Simulation summary

With rev-vdW-DF2, we obtain for adsorbed SiH$_2$ on bare W(110) (molecular adsorption, coverage 0.88 nm⁻²) (remark: at best metastable, as a reacted form is lower in r2SCAN+rVV10) a length of the shortest adsorbate-to-surface Si-W bond of 2.47 angstrom. Calculations on rutile-type TiO$_2$ ((110) film at -2% biaxial strain, space group Imma, the ideal rutile cell's axes a ≤ b) with DFT (LDA) (remark: the same calculation in r2SCAN+rVV10 missed its lab check; r2SCAN+rVV10 missed a lab check of how strain shifts anatase's soft mode; undoped rutile TiO2 comes out much too soft) yield a soft-mode frequency along the a axis of 109 cm⁻¹, a soft-mode frequency along the b axis of 109 cm⁻¹, a polar soft-mode frequency ω$_{SM}$ along c of 107 cm⁻¹, a fraction of the a-axis ionic permittivity due to the soft mode of 0.19, a soft-mode dielectric strength normalised to the sum over all polar phonons (E ∥ b) of 0.19 and a fractional soft-mode contribution to ε$_{ion}$ along c of 0.41. Calculations on the band of the bend of GeH bonded to three Ge (18 modes per cell) on Ge(111), with one H on each top Ge atom (1.2 nm² cell) with r2SCAN+rVV10 yield a harmonic wavenumber of the lowest mode in the band of 561 cm⁻¹ and a harmonic wavenumber of the highest mode in the band of 576 cm⁻¹. With DFT-PBEsol, we obtain for the polar Pca2₁ phase of Hf$_{0.5}$Zr$_{0.5}$O$_2$ with 12.5 cat.% Y and compensating vacancies on 3.12% of O sites (zero external stress, one Hf$_{14}$Zr$_{14}$Y$_4$O$_{62}$ SQS supercell, one domain, index 1 for the long axis and 3 for the polar axis, pointing along P relative to fluorite) (remark: not checked against measurements) a piezo coefficient d31 of 3.3 pm/V, a piezo coefficient d32 of -3.6 pm/V, a piezo coefficient d15 of 4.7 pm/V and a piezo coefficient d24 of 11.6 pm/V. With transition-state theory on rev-vdW-DF2//r2SCAN+rVV10, we obtain for the reaction MoCl5 → MoCl4* + Cl* at a full inhibitor layer of methanesulfonic acid (bound by MeSO3H → CH3SO3* + ½ H2; 5.9 per nm²) on clean Mo(110) surface (cell footprint 1.54 nm², gas pressure set to 10 Pa) (remark: not checked against measurements; each molecule is taken to wait as the bound ion; the adsorbed precursor is ionized, so this holds only at about one per cell; the inhibitors move aside, over an unknown barrier; the product can fall back, so it assumes a further step that takes 1 s; with estimated vibrations) a log₁₀ of the net reaction rate per surface site (s⁻¹) at 250 °C, side reactions ignored of -21.3, a log₁₀ of the net reaction rate per surface site (s⁻¹) at 400 °C, side reactions ignored of -19.7 and a log₁₀ of the net reaction rate per surface site (s⁻¹) at 550 °C, side reactions ignored of -18.7. Calculations on the reaction RhH(PF3)4(g) + SiH4(g) → RhSi(s) + 4 PF3(g) + 5/2 H2(g) with optB88-vdW//rev-vdW-DF2 (remark: this method missed its lab check, putting depositions too far uphill) yield a ΔE$_{elec}$ of reaction of 0.22 eV, a reaction free energy at 200 °C with each gas at 1 bar of -3.11 eV, a reaction free energy at 300 °C with each gas at 1 bar of -3.73 eV and a reaction free energy at 400 °C with each gas at 1 bar of -4.35 eV. With ωB97X-D3(BJ), we obtain for the gas-phase formation of Si(CH$_3$)$_3$(NHNH$_2$) and H$_2$ from SiH(CH$_3$)$_3$ and N$_2$H$_4$ by protonolysis a ΔS of reaction at 1 bar and 298 K of -28.1 J/(mol K) and a zero-point energy difference (products minus reactants) of -21.4 kJ mol⁻¹. With HSE06 ΔSCF on r2SCAN+rVV10 geometries, we obtain for an S atom (in a molecule with no bond to the surface; bonded to H and C; accepting an H bond from O, donating an H bond to O) of intact adsorbed PhSH on amorphous SiO$_2$ surface at a coverage of 4.1 OH per nm² (0.69 nm⁻² coverage) (remark: its lab check passed, but had no case like this; one small patch, and a learned potential made the glass; the surface is metastable, as it has a lower form) a S 2p3/2 binding energy (referenced to the vacuum level of the adsorbate-free surface, calibrated to one measured line) of 169.11 eV. With DFT (r2SCAN), we obtain for F on O's site in amorphous In-Ga-Zn oxide (In:Ga:Zn = 1:3:6) (at an O site originally bonded to In at 2.12 Å, Zn at 2.15 Å, In at 2.29 Å, In at 2.41 Å) (remark: a learned potential made the glass; not checked against measurements; one site in one model) a (+1/-1) defect level below the bottom of the conduction band of -0.55 eV. Calculations on an O atom (bonded to 1 In, 1 Ga and 2 Zn; 3.27 Å from the defect) at interstitial H (charge -1; as a hydroxyl; nearest metals Zn at 2.2 Å, Zn at 2.4 Å, In at 2.8 Å, Ga at 2.9 Å and Zn at 3.1 Å) in InGaZnO$_4$ with an amorphous structure with DFT (r2SCAN) (remark: such values missed their lab check; a learned potential made the glass; metals trap two of the electrons, and in HSE06 such forms are almost never as stable as charge +1; includes a lasting rearrangement of the glass) yield a ¹⁷O NMR quadrupolar coupling parameter C_Q of 1.52 MHz and an asymmetry parameter of the nuclear quadrupole interaction of 0.82. With LAK on r2SCAN geometries, we obtain for an O atom (bonded to 4 In; 2.32 Å from the defect) at an O vacancy holding two H (charge 0; as two H on metals; the missing O was bonded to 3 In; nearest metals In at 1.9 Å, In at 2.1 Å, In at 2.1 Å, In at 3.7 Å and In at 3.7 Å) in amorphous In-Ga oxide (In:Ga = 3:1) (remark: such values missed their lab check; a learned potential made the glass) a ¹⁷O NMR quadrupolar coupling parameter C_Q of -1.83 MHz. Calculations on polar orthorhombic (Pca21) HfO2 with Si on 6.25% of the cation sites and uncompensated vacancies on 3.12% of the O sites (stress-free, one quasi-random Hf30Si2O62 cell) with DFT (LDA) (remark: not checked against measurements) yield a Hill bulk modulus, B$_H$ of 228 GPa and a Hill shear modulus, G$_H$ of 106 GPa. Calculations on an isolated neutral Mo–Pb atom pair (lowest electronic state found, unrestricted calculation) with scalar-relativistic ωB97M-V (remark: unlike r2SCAN's) yield an excess of α over β electrons at an interatomic distance of 1.4 Å of 0.00. Calculations on a free-standing 1.04 nm thick (100) film of ruthenium monoaluminide (Pm$\bar{3}$m, no. 221) (atomic layers: 7, termination: Al on both faces) with RPBE on rescaled r2SCAN geometries yield a density of states at the Fermi level of 0.508 states/(eV atom). With r2SCAN-D4//ωB97X-D3(BJ), we obtain for the gas-phase silylation ScCp3 + SiH4 → Sc(SiH3)Cp2 + CpH (remark: not checked against measurements) an enthalpy change of the reaction at 298 K of 104.2 kJ mol⁻¹. With a collision-limit estimate on r2SCAN-D4//PBE0-D3(BJ) with Lindemann falloff, we obtain for the gas-phase reaction MoOI4 → MoI4 + O (remark: not checked against measurements) a lg(k$_{upper}$ / s⁻¹) at 300 °C, 100 Pa of N$_2$ of -26.5. With DFT (r2SCAN), we obtain for Ni at the Rh(111)/TiN(111) coincidence interface with Ti-terminated TiN (interfacial solute density of one atom per 1.00 nm², 16:13 surface cells in coincidence at 13.9°, TiN side strained by -0.4% and -0.4%) (remark: this method missed its lab check; an idealized interface, with no sites tried inside the TiN; the conductor would break within itself first) a Rice-Wang embrittlement energy per solute atom, signed negative for embrittlers and positive for cohesion enhancers, solute ending up on the Rh fracture surface of -0.07 eV and a ΔW$_{sep}$ per unit area, solute staying with the Rh slab on separation of -0.01 J m-2. With hybrid DFT (HSE06), we obtain for an O dopant on a P site in cubic boron monophosphide (remark: this method missed its lab check) a (+1/0) defect level above the top of the valence band of 0.76 eV, a (+1/0) defect level below the bottom of the conduction band of 1.20 eV, a (0/-1) defect level above the top of the valence band of 1.82 eV and a (0/-1) defect level below the bottom of the conduction band of 0.14 eV. Calculations on an O atom (bonded to 1 In, 1 Ga and 1 Zn; 1.55 Å from the defect) at interstitial H (charge -1; as a hydroxyl; nearest metals Ga at 2.3 Å, In at 2.4 Å, Ga at 2.6 Å, Zn at 2.6 Å and In at 2.6 Å) in a-InGaZnO (In:Ga:Zn = 1:2:1) with LAK on r2SCAN geometries (remark: such values missed their lab check; a learned potential made the glass; metals trap two of the electrons, and in HSE06 such forms are almost never as stable as charge +1; includes a lasting rearrangement of the glass) yield a ¹⁷O NMR quadrupolar coupling parameter C_Q of 3.98 MHz. Calculations on the dissociation of CH$_3$NH* into CH$_3$N* and H* on the Si-terminated TiSi(210) surface (lattice parameters b < c < a) with r2SCAN+rVV10//rev-vdW-DF2 (remark: not checked against measurements) yield an energy change of the surface reaction, each species adsorbed on its own of -0.51 eV. Calculations on wurtzite GaN alloyed with Sc at 29.2% of the cation sites (cell and ions relaxed to zero stress, single Ga$_{34}$Sc$_{14}$N$_{48}$ SQS cell) with DFT-PBEsol (remark: not checked against measurements) yield a static k value perpendicular to the c-axis at fixed strain of 11.13 and a static dielectric constant along c at fixed strain of 13.42. Calculations on a cluster of 4 indium atoms on the ruthenium (0001) surface with a quarter monolayer of oxygen ordered (2×2) in hcp hollow sites (lowest-energy isomer identified, without surface reaction) with RPBE (remark: the same calculation in r2SCAN+rVV10 missed its lab check) yield a binding energy per atom relative to isolated adatoms (positive = bound) of -0.05 eV, a single-atom removal energy, referenced to an isolated adatom on the surface of -0.17 eV, an E$_b$/n relative to isolated gas-phase atoms (positive = bound) of 2.33 eV and a ΔE of fission into supported clusters of size 2 and 2 of -0.18 eV. With RPBE, we obtain for a regular Al-O bond near the interface of Al2O3 on GaN(0001) (1.6 Å into the amorphous Al2O3 from interface 1, the Ga face, (0001), of GaN against Al2O3, total charge 0, reaction: Al-O + H2O → Al-OH + H-O) (remark: one path at one site in one model; the bonds that change differ from those named; a higher saddle may be missing; more than one step, with one saddle converged; not checked against measurements) a transition-state energy relative to the isolated neutral site and gas-phase H$_2$O of 2.29 eV. With r2SCAN on r2SCAN+rVV10 geometries, we obtain for a Cl atom (bonded to 3 Ir of the surface) of reacted SiMe3Cl (split into C3H9Si (on Ir) and Cl (on Ir)) on clean Ir(111) surface (0.98 nm⁻² coverage) (remark: other products may be lower) a ground-state Bader charge of Cl of -0.37 e, a Bader charge of Cl with the core hole (hole charge included) of 0.00 e and an adsorbate Bader electron gain in the core-hole state (overstates charge transfer) of 0.66. With transition-state theory with Eckart tunneling on CCSD(T)//ωB97X-D3(BJ), we obtain for the gas-phase silylation reaction SiH$_2$Cl$_2$ + SiHCl$_3$ → SiHCl$_2$SiCl$_3$ + H$_2$ (remark: not checked against measurements) a common logarithm of the high-pressure limiting rate coefficient in cm³ molecule⁻¹ s⁻¹ at 100 °C of -54.4, a common logarithm of the high-pressure limiting rate coefficient in cm³ molecule⁻¹ s⁻¹ at 200 °C of -46.0, a common logarithm of the high-pressure limiting rate coefficient in cm³ molecule⁻¹ s⁻¹ at 300 °C of -40.5 and a common logarithm of the high-pressure limiting rate coefficient in cm³ molecule⁻¹ s⁻¹ at 400 °C of -36.5. Calculations on the jump of one host Lu atom into a neighboring Lu vacancy in Al$_2$Lu (Fd$\bar{3}$m, no. 227) (jump vector (0.25, 0.25, 0.25) in fractional coordinates, jump length 3.34 Å) with LAK + a wind-force scattering model (remark: the same calculation in r2SCAN missed its lab check; its sign is often wrong in transition metals) yield an electromigration wind-force coefficient K, Z*$_{wind}$ × ρ, with j parallel to the jump vector (negative = force in the direction of electron flow) of -284 μΩ·cm. Calculations on gaseous AlCl(OH)2 (name: chlorodihydroxoaluminium) with ωB97X-D3(BJ) yield a zero-point energy of 0.799 eV, a min. harmonic vib. freq. of 183 cm⁻¹ and a highest ν$_{harm}$ of 3966 cm⁻¹. Calculations on the Cl interstitial in diamond cubic elemental silicon (Fd$\bar{3}$m, no. 227) (charge state +1) with DFT-PBEsol (remark: from a small supercell, whose images affect the defect strongly; rough, as an atom is too loosely held to be harmonic) yield a smallest eigenvalue of the on-site force-constant matrix of Cl of 1.0 eV/Å², a Cl self-force constant in the principal direction of intermediate stiffness of 6.4 eV/Å² and an on-site force constant of Cl along the stiffest direction of 18.7 eV/Å². Calculations on Ti_Al at the metastable Σ5 (310)[001] STGB in θ-CuAl$_2$ (one solute per 0.91 nm² of boundary area) with DFT-PBEsol (remark: not checked against measurements) yield a lowest segregation energy, referenced to a substitutional site in bulk CuAl$_2$ (negative values favour segregation) of -0.76 eV. Calculations on a free-standing 0.97 nm diameter [10-10] nanowire of WC (P-6m2) (36 atoms per repeat, as W18C18, 300 K, current along the wire) with RPBE on rescaled r2SCAN geometries (remark: not checked against measurements; a slightly lower magnetic state may exist) yield a Sharvin conductance of 3.23 G₀, a G$_{ballistic}$/A of 0.332 ×10¹⁵ S/m², a ballistic G/A as a fraction of the bulk value of 1.21 and a conductivity ratio σ/σ$_{bulk}$ assuming equal, constant relaxation times of 0.415. Calculations on a N dopant on a Se site in wurtzite cadmium(II) selenide (P6$_3$mc, no. 186) with hybrid DFT (HSE06) (remark: a lower state may be missing; not checked against measurements) yield a ZPL position for electron capture by a center of charge 0 of 1.18 eV, a lattice relaxation energy for electron capture by the 0 charge state of 1.78 eV, an average vibrational quantum for electron capture by a centre of charge 0 of 10 meV, a lower bound on the HR factor for electron capture at charge 0 of 185.0 and a classical energy barrier to non-radiative electron capture by the defect in charge state 0 of 0.05 eV. Calculations on the reaction [C4H9S]* + HfCp2Me2 → Me* + [C4H9S]Hf(C5H5)2Me (HfCp2Me2 = bis(cyclopentadienyl)dimethylhafnium) at a full inhibitor layer of butanethiol (bound by BuSH + OH* → C4H9S* + H2O; 3.3 per nm²) on a-HfO$_2$ with a surface OH coverage of 6.7 per nm² (lateral cell area: 1.19 nm²) with r2SCAN+rVV10 (remark: not checked against measurements; an unconfirmed saddle; one patch of a glass that a learned potential made) yield an E$_{TS}$ − E(separated reactants) of 0.50 eV and a transition-state energy relative to the adsorbed state of 1.22 eV.